First-principles data

compound; symmetry; case; method; remark; result
LaP2; Fm-3m; -; rSCAN; -; "DOS within ~0.2 eV of E_F 1.035 states/eV per atom; Fermi velocity averaged over the Fermi surface 5.361 10⁵ m/s"
Cu2AsCl; P3m1; at 4.5 gigapascals; PBEsol; -; "DOS within ~0.2 eV of E_F 0.345 states/eV per atom; Fermi velocity averaged over the Fermi surface 5.334 10⁵ m/s"
SnMoS2Se2; Pm; at 4 gigapascals; r²SCAN+rVV10; -; DOS within ~0.2 eV of E_F 0.335 states/eV per atom
La2CoNiCu2Si4; P4mm; +1.5% (110) biaxial strain; PBEsol; doubtful; DOS within ~0.2 eV of E_F 0.549 states/eV per atom
GdNi2P2; I4/mmm; -; PBEsol+SOC; -; "DOS within ~0.2 eV of E_F 0.342 states/eV per atom; max. atomic spin moment m_s 6.704 μ_B; maximum on-site orbital magnetic moment (absolute value) 0.057 μ_B"
TaW7; P4/mmm; (100) plane strained biaxially by +2%, remaining dimensions unchanged; PBEsol; -; "DOS within ~0.2 eV of E_F 0.374 states/eV per atom; strain energy E_s 26.60 meV/atom; half-trace of the in-plane stress tensor (compression negative) 12.96 GPa"
Sc4SbTe4; C2/m; +2% [001] uniaxial strain; PBEsol; -; "DOS within ~0.2 eV of E_F 0.307 states/eV per atom; strain energy E_s 2.014 meV/atom; σ_uniaxial (tensile > 0) 1.195 GPa"
Sr2RuPd3Ga4; P-4m2; -; LDA; -; DOS within ~0.2 eV of E_F 0.453 states/eV per atom
AuAl8; I4/mmm; -1.5% (100) biaxial strain; WC; -; DOS within ~0.2 eV of E_F 0.328 states/eV per atom
In6Rh2Pt; P-3m1; on the lattice of Mg6Rh2Pt; PBEsol; -; DOS within ~0.2 eV of E_F 0.381 states/eV per atom
MgZnSiAl2; I4mm; -; vdW-DF2; -; DOS within ~0.2 eV of E_F 0.308 states/eV per atom
TaTiN; P4/nmm; -; PBEsol; -; "DOS within ~0.2 eV of E_F 1.022 states/eV per atom; shear modulus (VRH average) 81.26 GPa; aggregate Young's modulus Y (VRH) 216.2 GPa; C11 302.4 GPa; C12 200.2 GPa; C13 187.1 GPa"
TaHg5; P4/mmm; -; LDA; -; DOS within ~0.2 eV of E_F 0.616 states/eV per atom
TiAu4; I4/m; -2% (001) biaxial strain; LDA; doubtful: the average over energy may be far from the value at the Fermi level itself, and can even change the other way; DOS within ~0.2 eV of E_F 0.687 states/eV per atom
CsCl-type RhIn; -; -; PBEsol+SOC; -; "DOS within ~0.2 eV of E_F 0.625 states/eV per atom; Fermi velocity averaged over the Fermi surface 3.749 10⁵ m/s"
MgSc3Ni2; P4/mmm; -; LDA (VWN); -; DOS within ~0.2 eV of E_F 0.818 states/eV per atom
AuSi4Sb2; C2/m; -1% biaxial strain in the (001) plane; LDA; -; "DOS within ~0.2 eV of E_F 0.316 states/eV per atom; strain energy E_s 2.245 meV/atom; half-trace of the in-plane stress tensor (compression negative) -1.789 GPa"
SrAu2; P6/mmm; -; OFR2; -; "DOS within ~0.2 eV of E_F 0.308 states/eV per atom; Fermi velocity averaged over the Fermi surface 8.106 10⁵ m/s"
ZrSi2; Cmcm; (010) plane strained biaxially by +2%, remaining dimensions unchanged; PBEsol; -; "DOS within ~0.2 eV of E_F 0.249 states/eV per atom; strain energy E_s 14.15 meV/atom; half-trace of the in-plane stress tensor (compression negative) 6.645 GPa"
V2N; P4_2/mnm; -; HSE06; -; DOS within ~0.2 eV of E_F 0.617 states/eV per atom
K2NaZnF6; I4/m; -; r2SCAN; doubtful; "DOS within ~0.2 eV of E_F 0.842 states/eV per atom; shear modulus (VRH average) 22.91 GPa; aggregate Young's modulus Y (VRH) 59.64 GPa; C11 79.27 GPa; C12 40.91 GPa; C13 30.24 GPa"
Ti3Co3NiPtAl2; Cm; -2.4% uniaxial strain along [010]; r2SCAN; -; "DOS within ~0.2 eV of E_F 0.568 states/eV per atom; DOS spin polarization near E_F 13.41 %; max. atomic spin moment m_s 1.447 μ_B; strain energy E_s 2.314 meV/atom; σ_uniaxial (tensile > 0) -2.427 GPa"
ordered LuW0.5Mo0.5; P4mm; -; BEEF-vdW; -; "DOS within ~0.2 eV of E_F 0.809 states/eV per atom; Fermi velocity averaged over the Fermi surface 3.378 10⁵ m/s"
TaS2; R-3m; +1.5% shear strain between [11-20] and [0001]; MN12-L; -; "DOS within ~0.2 eV of E_F 0.495 states/eV per atom; Fermi velocity averaged over the Fermi surface 5.357 10⁵ m/s"